Computed values

Q: What does r2SCAN+rVV10 give for the cesium scandium indium telluride CsSc₂In₃Te₈ [C2/m]?
A: The V/N is 34 Å^3/atom.